When Rh5Al3 (Cmmm) (+2% biaxial strain in the (010) plane) is calculated with HSE12, the calculated band gap is 0.00 eV.

We ran LAK on Sn₂Te₅ (C2/m) and found that its calculated band gap is 0.52 eV.

When AlIrCl₆ (C2/m) is calculated with rev-vdW-DF2, the calculated band gap is 1.98 eV.

When MoNbTi₂Se₈ (Cm) (+1.5% (100) biaxial strain) is calculated with PBEsol+DMFT, the calculated band gap is 0.00 eV.

When Cu₃AsS₄ (P4̄3m) (-1% (111) biaxial strain) is calculated with DFT-PBEsol, the calculated band gap is 0.00 eV. As measured, unstrained Cu3AsS4 (enargite, Pmn21) has a band gap of 1.28 eV.

We ran hybrid DFT (HSE06) on CoMoNb (Cm) (ordered variant in Cm) and found that its calculated band gap is 0.00 eV.

We ran r2SCANh on InScO₃ (Pmn2₁) and found that its calculated band gap is 3.82 eV.

When CdSiN2 (R-3m) is calculated with HSE03, the calculated band gap is 0.00 eV.

When LiBiBaSSe₂ (Cmcm) is calculated with hybrid DFT (HSE06), the calculated band gap is 1.95 eV.

When InPd₆V (P4/mmm) (at p = 2.5 GPa) is calculated with hybrid DFT (HSE06), the calculated band gap is 0.00 eV.

We ran DFT (r2SCAN) on Sb₂InSn (P4/mmm) and found that its calculated band gap is 0.00 eV.

We ran hybrid DFT (HSE06) on Ag₂LiSbSe₄ (I4̄) and found that its calculated band gap is 1.17 eV.

When MgSr₂H₆ (P3̄m1) ([112̄0] axis strained uniaxially by +2%) is calculated with DD-PBE0, the calculated band gap is 3.99 eV.

We ran DFT (r2SCAN) on Zn₃Hg₂MgTe₆ (Pmm2) (at p = 4 GPa) and found that its calculated band gap is 1.19 eV.

When Al₄B₃N₆P (R3m) is calculated with N12, the calculated band gap is 0.21 eV.

When Bi₂PbS₄ (R3̄m) (-3% (0001) biaxial strain) is calculated with vdW-DF3-opt1, the calculated band gap is 0.91 eV.

We ran HSE06+D3(BJ) on C₇H₉NO₂S (P1) and found that its calculated band gap is 5.11 eV.

We ran hybrid DFT (HSE06) on IrSc₃O₆ (R3̄) and found that its calculated band gap is 3.87 eV.

We ran DFT-PBEsol on Mn₂S₃ (dimanganese trisulfide) (R3̄c) (-0.5% (0001) biaxial strain) and found that its calculated band gap is 0.00 eV.

When BaAu2VSe4 (I222) (spins ferromagnetic) is calculated with hybrid DFT (HSE06) (remark: doubtful), the calculated band gap is 0.21 eV.

We ran TM on Hf₆Si₂BC (C2/m) and found that its calculated band gap is 0.00 eV.

We ran r2SCAN+D3(BJ) on AlNaSe₂ (I4̄2d) ([110] axis strained uniaxially by -1.6%) and found that its calculated band gap is 3.40 eV.

When Hf3Si2N (P-3m1) is calculated with hybrid DFT (HSE06) (remark: doubtful: it relaxed to a cell whose proportions differ from the given one's by over 8%), the calculated band gap is 0.00 eV.

When C10H34N4Li2O22P4 (P-1) is calculated with rVV10 (remark: doubtful: the cell isn't fully relaxed), the calculated band gap is 4.18 eV.

We ran CAM-B3LYP on C₃H₃N₇O₃ (P1̄) (+1.6% (100) biaxial strain) and found that its calculated band gap is 7.51 eV.

When MoTaSi₂ (R3̄m) is calculated with DFT (r2SCAN), the calculated band gap is 0.00 eV.

When In₂KCsF₆ (R3) is calculated with hybrid DFT (HSE06), the calculated band gap is 4.10 eV.

We ran hybrid DFT (HSE06) on Ni₃CoTi₄ (P1̄) (ordered P1̄ structure with 38% unlike-atom pairs) and found that its calculated band gap is 0.00 eV.

When Ga₅In₂P₇ (R3m) ([0001] axis strained uniaxially by +4.5%) is calculated with hybrid DFT (HSE06), the calculated band gap is 1.35 eV.

When Zn₃Be₃Se₄Te₂ (P3m1) is calculated with hybrid DFT (HSE06), the calculated band gap is 1.99 eV.

We ran optB88-vdW on C14H14Cl2N2O4Pt (C2/c) (at 6 GPa) and found that its calculated band gap is 2.13 eV.

We ran HSEsol on TiCu₂MgO₄ (I4̄) and found that its calculated band gap is 1.88 eV.